Relaxed structures from a DFT study of an N dangling bond (backed by three Ga) near the interface of HfO2 on GaN(0001)

They can include metastable forms and reference structures, such as a clean host or a free molecule. Learned potentials proposed many of the starting structures, and made any amorphous part.

A reaction's end (Ga75H6Hf36N75O73), relaxed in r2SCAN:
265
Lattice="11.4785 0 0 -0.4415 11.47 0 0.3635 -0.1144 23.3649" pbc="T T T"
N 8.812 2.42 0.089
N 5.753 3.312 0.069
N 2.625 3.868 0.132
N 6.697 0.311 0.227
N 0.474 1.502 0.245
N 11.012 4.676 0.213
N 4.859 6.366 0.195
N 1.818 6.979 0.174
N 10.21 7.83 0.169
N 6.964 8.603 0.249
N 0.956 10.157 0.191
N 7.964 5.595 0.344
N 4.131 9.299 0.316
N 3.624 0.898 0.402
N 9.273 10.849 0.435
Ga 10.594 2.813 0.789
Ga 7.538 3.717 0.773
Ga 4.411 4.525 0.769
Ga 1.325 5.189 0.822
Ga 0.535 8.374 0.794
Ga 8.768 9.025 0.818
Ga 2.726 10.531 0.813
Ga 8.439 0.733 0.949
Ga 5.351 1.555 0.885
Ga 2.186 2.106 0.912
Ga 9.793 6.051 0.856
Ga 5.807 10.025 0.95
Ga 6.601 6.826 0.982
Ga 3.524 7.554 0.973
Ga -0.368 11.266 1.018
N 5.348 1.494 2.831
N 2.233 2.205 2.841
N 10.631 2.951 2.771
N 7.553 3.763 2.764
N 4.434 4.527 2.752
N 1.357 5.257 2.775
N 9.762 6.044 2.799
N 0.49 8.327 2.774
N 8.855 9.074 2.795
N 2.704 10.616 2.813
N 8.442 0.7 2.876
N 6.646 6.813 2.889
N 3.549 7.57 2.884
N 5.8 9.916 2.882
N 11.075 11.355 2.928
Ga 3.58 0.931 3.428
Ga 8.873 2.496 3.448
Ga 5.784 3.282 3.414
Ga 2.687 3.998 3.422
Ga 11.071 4.739 3.408
Ga 7.998 5.534 3.443
Ga 1.774 7.044 3.448
Ga 10.202 7.833 3.425
Ga 6.67 0.227 3.485
Ga 0.463 1.698 3.461
Ga 4.874 6.287 3.465
Ga 7.106 8.611 3.476
Ga 4.025 9.373 3.457
Ga 0.958 10.091 3.465
Ga 9.296 10.852 3.476
N 6.681 0.205 5.416
N 3.585 0.958 5.377
N 0.48 1.731 5.406
N 8.887 2.499 5.404
N 5.795 3.277 5.368
N 2.696 4.028 5.376
N 11.082 4.781 5.374
N 8.001 5.558 5.395
N 4.899 6.319 5.404
N 1.797 7.072 5.398
N 10.202 7.845 5.386
N 7.118 8.612 5.418
N 4.03 9.368 5.406
N 0.939 10.121 5.415
N 9.313 10.885 5.417
Ga 8.449 0.707 6.033
Ga 5.353 1.484 5.987
Ga 2.259 2.234 5.989
Ga 10.65 3.013 6.042
Ga 7.561 3.776 6.014
Ga 4.465 4.537 6.006
Ga 1.363 5.292 6.02
Ga 9.77 6.065 6.023
Ga 6.668 6.832 6.031
Ga 3.567 7.591 6.022
Ga 0.479 8.346 6.043
Ga 5.793 9.887 6.031
Ga 2.708 10.646 6.017
Ga 11.084 11.407 6.013
Ga 8.882 9.11 6.054
N 5.379 1.479 7.918
N 2.278 2.252 7.932
N 4.485 4.553 7.946
N 11.533 -0.031 7.959
N 8.465 0.708 7.981
N 10.669 3.037 8.009
N 7.579 3.786 7.962
N 1.373 5.317 7.981
N 9.77 6.087 7.984
N 6.67 6.856 7.985
N 3.571 7.606 7.976
N 0.477 8.366 7.996
N 8.89 9.135 8.001
N 5.797 9.894 7.972
N 2.713 10.663 7.96
Ga 3.621 0.988 8.544
Ga 5.802 3.253 8.54
Ga 2.72 4.035 8.543
Ga 6.686 0.204 8.586
Ga 0.53 1.738 8.587
Ga 8.891 2.493 8.578
Ga 11.09 4.839 8.643
Ga 7.998 5.583 8.594
Ga 4.9 6.34 8.601
Ga 1.811 7.105 8.614
Ga 7.125 8.646 8.639
Ga 4.036 9.392 8.598
Ga 0.937 10.169 8.568
Ga 9.353 10.91 8.64
Ga 10.189 7.864 8.664
N 6.708 0.202 10.523
N 3.665 1.009 10.466
N 0.572 1.769 10.549
N 8.903 2.49 10.542
N 5.818 3.24 10.461
N 2.761 4.045 10.473
N 7.978 5.595 10.542
N 4.029 9.411 10.545
N 0.94 10.201 10.498
N 11.103 4.875 10.647
N 4.879 6.359 10.563
N 1.795 7.123 10.589
N 10.181 7.882 10.622
N 7.125 8.68 10.582
N 9.387 10.928 10.597
Ga 10.686 3.041 11.04
Ga 7.552 3.785 11.03
Ga 8.457 0.675 11.133
Ga 2.379 2.269 11.097
Ga 4.529 4.526 11.092
Ga 1.468 5.288 11.136
Ga 6.665 6.907 11.138
Ga 0.466 8.454 11.116
Ga 2.713 10.718 11.071
Ga 11.583 -0.01 11.232
Ga 5.415 1.482 11.184
Ga 3.561 7.656 11.187
Ga 5.775 9.936 11.231
Ga 9.698 6.126 11.312
Ga 8.877 9.166 11.356
O 2.52 11.059 12.844
O 10.647 2.879 12.887
O 7.545 3.719 12.893
O 4.855 4.246 12.902
O 2.085 5.321 12.929
H 8.83 9.275 12.907
O 8.365 0.65 13.034
O 5.474 1.222 12.998
O 2.536 2.42 12.966
O 6.415 6.973 12.978
O 0.62 8.663 12.981
O 0.349 0.141 13.089
O 9.226 6.286 13.086
O 3.37 7.911 13.067
O 5.647 9.937 13.081
Hf 8.855 2.503 13.849
Hf 0.737 1.993 13.921
Hf 1.544 7.095 13.9
Hf 6.49 5.16 14.013
Hf 3.953 0.817 14.172
Hf 5.093 8.066 14.188
Hf 3.397 4.4 14.287
Hf 1.215 10.245 14.292
Hf 6.795 11.151 14.488
O 4.729 6.057 14.569
O 11.449 6.027 14.664
O 9.039 4.171 15.008
Hf 9.452 6.228 15.013
O 6.676 9.115 15.042
O 1.927 0.867 15.092
O 1.573 3.487 15.133
O 3.089 10.438 15.13
O 10.449 1.866 15.246
O 4.021 2.577 15.333
O 7.728 1.775 15.395
O 2.443 5.972 15.409
O 7.455 6.358 15.534
O 1.384 8.369 15.465
O 5.585 0.345 15.564
O 6.063 4.143 15.686
O 11.234 10.259 15.667
O 8.372 10.799 15.897
O 4.254 8.316 16.101
Hf 0.726 4.991 16.313
O 9.647 8.002 16.27
Hf 10.601 0.249 16.573
Hf 6.033 2.255 16.591
Hf 7.727 8.938 16.69
Hf 9.432 3.24 16.84
Hf 2.478 2.268 16.892
O 10.079 5.295 16.92
Hf 4.04 10.302 16.91
Hf 2.964 7.086 17.083
Hf -0.061 8.709 17.082
O 11.528 3.378 17.248
Hf 6.647 5.467 17.311
O 4.642 5.824 17.276
O 0.873 1.068 17.44
O 6.005 10.04 17.377
O 3.562 0.61 17.482
O 7.59 3.578 17.518
O 2.38 4.513 17.458
O 0.731 6.716 17.465
O 4.474 2.931 17.842
O 6.828 7.481 17.844
O 2.326 9.036 17.797
O 9.787 1.554 17.948
O 10.496 10.315 18.038
O 6.173 1.077 18.309
O 8.056 9.589 18.693
Hf 3.906 4.706 18.812
Hf 10.468 6.046 18.84
Hf 11.669 2.225 18.993
O 8.543 6.028 18.985
O 2.312 2.529 19.089
O 3.046 6.707 19.122
O 10.707 8.051 19.05
O 4.215 10.439 19.149
O 5.947 4.981 19.209
Hf 6.312 10.755 19.267
Hf 4.297 1.248 19.373
O 10.64 3.984 19.51
Hf 7.607 7.665 19.733
Hf 2.715 9.164 19.777
Hf 9.619 10.399 19.85
O 11.144 0.657 20.142
O 1.714 10.706 20.206
O 4.631 3.028 20.408
O 8.424 0.053 20.486
O 6.262 9.069 20.536
O 5.833 0.576 20.794
O 7.43 3.095 20.938
O 10.629 6.132 20.946
O 1.307 7.986 20.853
O 8.979 8.588 20.899
O 1.522 4.933 21.045
Hf 6.053 4.479 21.116
O 3.991 5.125 21.073
O 0.776 2.547 21.196
O 6.75 6.502 21.232
O 3.895 8.151 21.195
O 3.031 1.269 21.322
H 8.866 4.03 21.34
Hf 2.806 3.272 21.407
Hf 2.633 6.614 21.449
Hf 10.85 8.08 21.446
O 10.916 10.103 21.431
Hf 1.156 0.345 21.542
Hf 11.188 4.259 21.472
H 9.152 4.718 21.51
Hf 7.413 1.276 21.696
Hf 5.683 8.079 22.173
H 3.959 0.822 22.74
H 8.269 5.661 22.708
H 9.715 10.748 22.785

A reaction's end (Ga75H6Hf36N75O73), relaxed in r2SCAN:
265
Lattice="11.4785 0 0 -0.4415 11.47 0 0.3635 -0.1144 23.3649" pbc="T T T"
N 6.718 0.425 0.069
N 8.95 2.596 0.08
N 5.763 3.379 0.093
N 2.561 3.973 0.114
N 4.895 6.37 0.103
N 1.833 7.022 0.134
N 10.252 7.87 0.102
N 0.996 10.25 0.112
N 0.571 1.584 0.183
N 10.976 4.726 0.151
N 6.998 8.637 0.204
N 4.165 9.345 0.209
N 8.013 5.645 0.287
N 9.327 10.924 0.326
N 3.667 0.973 0.367
Ga 4.362 4.564 0.734
Ga 0.557 8.429 0.705
Ga 8.815 9.076 0.721
Ga 8.479 0.843 0.782
Ga 10.732 2.905 0.818
Ga 7.543 3.789 0.77
Ga 1.259 5.261 0.801
Ga 9.836 6.111 0.839
Ga 5.84 10.084 0.837
Ga 2.797 10.592 0.766
Ga 5.393 1.624 0.865
Ga 2.245 2.196 0.897
Ga 6.629 6.862 0.944
Ga 3.554 7.601 0.879
Ga -0.339 11.382 0.986
N 4.44 4.574 2.727
N 0.513 8.391 2.708
N 8.882 9.133 2.724
N 8.467 0.76 2.751
N 5.379 1.538 2.801
N 2.268 2.255 2.833
N 10.677 3.002 2.788
N 7.574 3.814 2.751
N 1.356 5.316 2.764
N 9.778 6.101 2.789
N 6.662 6.855 2.849
N 3.577 7.618 2.81
N 5.825 9.975 2.794
N 2.729 10.664 2.759
N -0.376 11.412 2.884
Ga 6.711 0.272 3.428
Ga 3.61 0.976 3.406
Ga 8.9 2.534 3.407
Ga 5.797 3.333 3.392
Ga 2.693 4.057 3.408
Ga 11.084 4.799 3.416
Ga 8.017 5.586 3.429
Ga 4.886 6.334 3.431
Ga 1.797 7.103 3.4
Ga 10.224 7.895 3.386
Ga 7.13 8.666 3.41
Ga 4.057 9.416 3.401
Ga 0.982 10.137 3.427
Ga 9.307 10.911 3.411
Ga 0.503 1.745 3.464
N 6.702 0.237 5.372
N 3.602 0.987 5.36
N 0.497 1.759 5.405
N 8.9 2.526 5.374
N 5.804 3.309 5.35
N 2.704 4.062 5.367
N 11.091 4.815 5.38
N 8.011 5.592 5.382
N 4.909 6.353 5.377
N 1.813 7.11 5.365
N 10.216 7.885 5.358
N 7.131 8.647 5.369
N 4.046 9.402 5.362
N 0.953 10.156 5.383
N 9.324 10.924 5.368
Ga 8.463 0.737 6.015
Ga 5.372 1.51 5.97
Ga 2.276 2.266 5.985
Ga 10.659 3.04 6.036
Ga 7.574 3.803 5.996
Ga 4.474 4.571 5.992
Ga 1.376 5.33 6.013
Ga 9.779 6.104 6.013
Ga 6.678 6.87 6.009
Ga 3.58 7.627 6.003
Ga 0.494 8.379 6.022
Ga 8.891 9.148 6.024
Ga 5.808 9.919 6.001
Ga 2.722 10.672 5.998
Ga 11.093 11.434 5.999
N 5.382 1.493 7.911
N 2.278 2.268 7.932
N 7.584 3.797 7.95
N 4.486 4.571 7.937
N 2.715 10.675 7.947
N 11.535 -0.019 7.954
N 8.466 0.722 7.97
N 10.67 3.046 8.011
N 1.379 5.332 7.982
N 9.775 6.101 7.979
N 6.673 6.875 7.972
N 3.576 7.625 7.966
N 0.485 8.38 7.982
N 8.891 9.154 7.984
N 5.801 9.91 7.952
Ga 3.618 0.999 8.54
Ga 5.804 3.273 8.534
Ga 6.689 0.216 8.586
Ga 0.531 1.748 8.6
Ga 8.891 2.503 8.585
Ga 2.727 4.047 8.552
Ga 11.093 4.846 8.644
Ga 8 5.595 8.585
Ga 4.903 6.354 8.598
Ga 1.817 7.119 8.616
Ga 7.125 8.662 8.638
Ga 4.043 9.408 8.597
Ga 0.939 10.181 8.569
Ga 9.353 10.926 8.643
Ga 10.193 7.881 8.652
N 6.696 0.202 10.533
N 3.641 1.005 10.465
N 5.809 3.255 10.46
N 2.762 4.035 10.49
N 7.975 5.588 10.535
N 0.932 10.195 10.506
N 0.563 1.762 10.575
N 8.891 2.482 10.558
N 4.876 6.355 10.566
N 1.795 7.115 10.602
N 10.182 7.88 10.612
N 7.114 8.68 10.593
N 4.028 9.415 10.553
N 9.377 10.931 10.609
N 11.103 4.857 10.66
Ga 7.544 3.783 11.047
Ga 2.369 2.264 11.133
Ga 10.672 3.027 11.078
Ga 4.524 4.529 11.127
Ga 6.665 6.896 11.147
Ga 0.463 8.447 11.131
Ga 2.704 10.715 11.086
Ga 8.44 0.666 11.167
Ga 5.394 1.493 11.163
Ga 1.469 5.276 11.15
Ga 3.564 7.656 11.197
Ga 11.576 -0.023 11.263
Ga 9.697 6.119 11.302
Ga 5.768 9.942 11.272
Ga 8.875 9.159 11.355
O 10.596 2.801 12.93
O 7.505 3.673 12.914
H 8.851 9.25 12.905
O 2.501 11.018 12.87
O 5.367 1.286 12.966
O 2.508 2.381 13.027
O 4.812 4.231 12.952
O 2.081 5.264 12.959
O 6.407 6.906 12.988
O 0.619 8.627 13.005
O 0.329 0.084 13.134
O 8.309 0.604 13.089
O 9.234 6.238 13.074
O 3.385 7.877 13.081
O 5.631 9.935 13.132
Hf 8.806 2.468 13.891
Hf 1.539 7.047 13.892
Hf 0.699 1.936 13.989
Hf 6.463 5.112 14.084
Hf 3.916 0.823 14.163
Hf 5.134 8.046 14.188
Hf 1.228 10.197 14.349
Hf 3.374 4.354 14.36
O 4.712 6.047 14.617
Hf 6.883 11.08 14.621
O 11.443 5.98 14.676
O 8.943 4.113 15.037
Hf 9.435 6.196 15.011
O 6.822 9.002 14.966
O 1.874 0.81 15.162
O 1.49 3.413 15.207
O 3.081 10.454 15.183
O 10.453 1.855 15.37
O 2.424 5.921 15.434
O 5.567 0.384 15.536
O 7.738 1.705 15.496
O 3.985 2.523 15.464
O 1.456 8.281 15.482
O 7.438 6.326 15.582
O 6.005 4.1 15.755
O 11.324 10.167 15.804
O 8.543 10.727 15.87
O 4.296 8.391 16.121
O 9.698 7.944 16.223
Hf 0.704 4.954 16.329
Hf 10.701 0.179 16.678
Hf 5.996 2.224 16.665
Hf 7.83 8.831 16.653
O 9.989 5.264 16.844
Hf 9.381 3.157 16.878
Hf 4.2 10.41 16.869
Hf 2.515 2.211 17.046
Hf 2.985 7.142 17.006
O 6.245 10.15 17.131
Hf -0.004 8.592 17.189
O 4.654 5.86 17.308
O 2.435 4.342 17.365
Hf 6.673 5.464 17.423
O 0.827 1.221 17.547
O 7.537 3.466 17.538
O 0.729 6.596 17.513
O 11.378 3.631 17.641
O 3.525 0.514 17.724
O 6.896 7.498 17.912
O 2.05 8.908 17.87
O 9.788 1.452 18.036
O 4.439 2.833 18.106
O 10.639 10.211 18.192
O 6.075 0.877 18.295
O 8.21 9.557 18.663
Hf 3.835 4.738 18.803
O 8.43 5.792 18.805
O 4.433 9.815 18.85
Hf 10.404 5.614 18.861
O 3.071 6.721 19.069
O 10.438 7.653 19.111
Hf 11.524 2.264 19.207
Hf 6.383 10.54 19.161
O 2.134 2.718 19.325
O 5.874 4.86 19.269
H 8.114 1.871 19.45
H 7.662 2.462 19.484
Hf 4.334 1.179 19.613
O 10.059 3.717 19.664
Hf 7.927 7.575 19.714
Hf 2.851 8.93 19.721
Hf 9.655 10.452 19.963
O 11.399 0.56 20.314
O 6.44 8.909 20.432
O 2.349 10.716 20.372
O 8.379 0.065 20.494
O 5.734 0.083 20.722
O 5.567 2.531 20.695
O 1.339 5.123 20.736
O 1.349 7.896 20.84
O 3.884 4.709 20.959
O 9.043 8.724 21.01
O 10.058 5.914 21.066
O 3.998 7.919 21.129
Hf 6.129 4.459 21.215
O 6.896 6.472 21.182
O 2.965 1.492 21.334
O 11.676 2.848 21.299
Hf 10.846 7.826 21.311
O 11.173 9.86 21.258
Hf 2.134 3.345 21.437
O 7.93 3.561 21.384
Hf 2.626 6.438 21.423
Hf 7.114 1.352 21.472
Hf 1.442 -0.051 21.621
Hf 9.996 3.952 21.693
Hf 5.781 8.032 22.061
H 3.984 0.962 22.713
H 8.278 5.753 22.657
H 9.787 10.817 22.679

A reaction's end (Ga75H6Hf36N75O73), relaxed in HSE06:
265
Lattice="11.4785 0 0 -0.4415 11.47 0 0.3635 -0.1144 23.3649" pbc="T T T"
N 6.721 0.392 0.1
N 8.976 2.564 0.109
N 5.792 3.311 0.108
N 2.583 3.939 0.138
N 4.904 6.364 0.143
N 1.83 6.992 0.114
N 10.248 7.863 0.116
N 0.994 10.226 0.118
N 0.568 1.555 0.205
N 10.999 4.689 0.179
N 7.007 8.6 0.203
N 4.165 9.318 0.238
N 7.997 5.566 0.343
N 9.334 10.894 0.346
N 3.671 0.939 0.4
Ga 4.399 4.536 0.716
Ga 0.557 8.4 0.702
Ga 8.487 0.811 0.793
Ga 7.554 3.723 0.817
Ga 1.279 5.237 0.809
Ga 9.843 6.078 0.831
Ga 8.818 9.063 0.771
Ga 2.794 10.562 0.785
Ga 5.396 1.579 0.907
Ga 2.248 2.163 0.915
Ga 10.748 2.88 0.857
Ga 3.552 7.568 0.89
Ga 5.846 10.053 0.85
Ga 6.622 6.836 0.96
Ga -0.337 11.352 1.004
N 4.453 4.547 2.726
N 0.517 8.366 2.711
N 8.473 0.735 2.766
N 5.382 1.509 2.835
N 2.271 2.232 2.848
N 10.683 2.977 2.816
N 7.58 3.777 2.787
N 1.365 5.295 2.77
N 9.781 6.077 2.787
N 3.576 7.593 2.821
N 8.883 9.112 2.752
N 5.832 9.947 2.805
N 2.729 10.639 2.776
N 6.669 6.833 2.865
N -0.372 11.388 2.9
Ga 6.719 0.244 3.442
Ga 3.61 0.951 3.422
Ga 8.907 2.505 3.43
Ga 5.798 3.308 3.411
Ga 2.705 4.036 3.407
Ga 11.091 4.78 3.419
Ga 8.023 5.56 3.435
Ga 4.89 6.308 3.432
Ga 1.8 7.082 3.407
Ga 10.23 7.867 3.391
Ga 7.13 8.639 3.429
Ga 4.06 9.39 3.407
Ga 0.983 10.111 3.436
Ga 9.312 10.892 3.429
Ga 0.51 1.721 3.48
N 6.707 0.22 5.384
N 3.604 0.972 5.372
N 0.501 1.743 5.417
N 8.903 2.508 5.392
N 5.806 3.294 5.366
N 2.708 4.049 5.369
N 11.094 4.802 5.384
N 8.015 5.576 5.388
N 4.912 6.337 5.38
N 1.814 7.095 5.371
N 10.219 7.868 5.362
N 7.134 8.631 5.382
N 4.05 9.387 5.367
N 0.955 10.14 5.39
N 9.328 10.909 5.381
Ga 8.466 0.721 6.027
Ga 5.376 1.495 5.976
Ga 2.28 2.254 5.988
Ga 10.662 3.027 6.04
Ga 7.577 3.789 6.003
Ga 4.476 4.557 5.998
Ga 1.379 5.316 6.012
Ga 9.781 6.089 6.016
Ga 6.68 6.852 6.012
Ga 3.584 7.612 6.001
Ga 0.495 8.364 6.024
Ga 8.895 9.133 6.029
Ga 5.81 9.903 6.007
Ga 2.725 10.657 6.001
Ga 11.097 11.419 6.005
N 5.386 1.488 7.916
N 2.28 2.264 7.932
N 4.487 4.564 7.941
N 2.718 10.669 7.948
N 11.536 -0.024 7.957
N 8.468 0.717 7.978
N 10.669 3.04 8.013
N 7.585 3.793 7.956
N 1.378 5.326 7.979
N 9.774 6.095 7.98
N 6.675 6.865 7.974
N 3.578 7.618 7.963
N 0.485 8.375 7.982
N 8.893 9.148 7.987
N 5.803 9.903 7.955
Ga 3.619 0.997 8.534
Ga 5.807 3.269 8.537
Ga 2.726 4.043 8.548
Ga 6.691 0.209 8.586
Ga 0.532 1.745 8.594
Ga 8.89 2.5 8.589
Ga 11.092 4.841 8.64
Ga 8.002 5.589 8.59
Ga 4.904 6.349 8.596
Ga 1.819 7.114 8.606
Ga 10.194 7.873 8.649
Ga 7.126 8.654 8.634
Ga 4.044 9.401 8.593
Ga 0.941 10.176 8.563
Ga 9.354 10.921 8.643
N 6.699 0.202 10.53
N 3.641 1.016 10.457
N 5.813 3.258 10.464
N 2.756 4.042 10.485
N 7.975 5.59 10.542
N 4.027 9.416 10.547
N 0.934 10.2 10.497
N 0.563 1.768 10.565
N 8.887 2.487 10.561
N 4.874 6.357 10.562
N 1.794 7.119 10.588
N 10.184 7.88 10.607
N 7.114 8.678 10.586
N 9.378 10.937 10.607
N 11.097 4.859 10.651
Ga 2.364 2.272 11.125
Ga 10.671 3.029 11.069
Ga 7.544 3.789 11.062
Ga 4.519 4.53 11.114
Ga 1.458 5.284 11.128
Ga 6.662 6.897 11.142
Ga 0.465 8.451 11.112
Ga 2.708 10.724 11.066
Ga 11.579 -0.014 11.249
Ga 8.44 0.672 11.165
Ga 5.395 1.493 11.153
Ga 3.559 7.658 11.19
Ga 9.697 6.123 11.308
Ga 8.876 9.161 11.34
Ga 5.77 9.941 11.258
O 2.506 11.063 12.843
O 10.595 2.802 12.919
O 7.51 3.704 12.936
O 4.776 4.24 12.943
O 2.026 5.288 12.949
H 8.849 9.252 12.895
O 5.375 1.291 12.956
O 2.491 2.424 13.019
O 6.395 6.913 12.984
O 0.631 8.64 12.985
O 0.342 0.11 13.115
O 8.306 0.628 13.086
O 9.267 6.243 13.084
O 3.378 7.881 13.073
O 5.636 9.935 13.117
Hf 8.814 2.489 13.9
Hf 1.519 7.06 13.895
Hf 0.692 1.963 13.991
Hf 6.403 5.119 14.084
Hf 3.92 0.856 14.155
Hf 5.136 8.067 14.168
Hf 3.314 4.368 14.33
Hf 1.241 10.235 14.293
O 4.673 6.056 14.605
Hf 6.868 11.116 14.606
O 11.427 6.032 14.729
Hf 9.407 6.194 15.026
O 6.805 9.043 14.981
O 1.888 0.833 15.136
O 9.026 4.097 15.066
O 3.094 10.476 15.137
O 1.46 3.451 15.215
O 10.463 1.84 15.361
O 3.967 2.57 15.426
O 2.392 5.933 15.447
O 5.565 0.421 15.531
O 7.748 1.733 15.505
O 7.412 6.293 15.548
O 1.453 8.325 15.46
O 11.317 10.2 15.739
O 6.017 4.117 15.778
O 8.537 10.771 15.854
O 4.297 8.405 16.095
O 9.678 7.976 16.217
Hf 0.669 4.997 16.376
Hf 10.723 0.205 16.663
Hf 5.994 2.254 16.693
Hf 7.841 8.931 16.654
Hf 4.188 10.418 16.843
Hf 9.358 3.139 16.913
O 9.921 5.291 16.906
Hf 2.54 2.239 17.018
Hf 3.005 7.167 16.989
Hf 0.016 8.635 17.074
O 6.214 10.197 17.143
O 4.606 5.865 17.317
O 2.368 4.359 17.412
Hf 6.635 5.465 17.427
O 0.85 1.236 17.53
O 0.677 6.667 17.534
O 7.528 3.469 17.579
O 11.345 3.628 17.629
O 3.56 0.546 17.655
O 2.059 8.949 17.83
O 6.962 7.51 17.874
O 9.826 1.419 18.05
O 4.432 2.893 18.052
O 10.644 10.186 18.163
O 6.078 0.954 18.336
O 8.169 9.658 18.647
O 4.397 9.863 18.84
Hf 3.729 4.773 18.86
Hf 10.291 5.583 18.932
O 8.334 5.753 18.972
O 3.117 6.824 19.058
Hf 11.595 2.281 19.19
O 5.803 4.861 19.218
Hf 6.344 10.629 19.182
O 2.292 2.551 19.301
O 10.154 7.595 19.251
Hf 4.289 1.234 19.574
O 10.052 3.636 19.663
Hf 7.904 7.675 19.679
Hf 2.823 8.975 19.69
Hf 9.624 10.592 19.911
O 2.295 10.746 20.338
O 8.312 0.25 20.412
O 11.386 0.645 20.36
O 1.709 4.987 20.368
O 6.406 8.962 20.442
O 5.673 0.114 20.735
O 5.532 2.552 20.665
O 1.254 7.843 20.786
O 8.996 8.984 20.978
Hf 6.167 4.464 21.103
O 4.012 4.752 21.058
O 10.41 5.76 21.091
O 6.786 6.504 21.125
O 3.927 7.963 21.163
O 11.187 9.906 21.191
O 0.334 2.937 21.273
O 7.939 3.439 21.316
Hf 10.749 7.912 21.294
O 2.99 1.468 21.398
Hf 2.591 6.476 21.364
Hf 7.044 1.386 21.515
Hf 2.288 3.333 21.455
Hf 1.436 -0.037 21.642
Hf 10.054 3.852 21.695
H 8.936 6.769 21.846
Hf 5.741 8.037 22.054
H 8.645 7.387 22.154
H 3.995 0.926 22.748
H 8.202 5.578 22.713
H 9.787 10.752 22.7
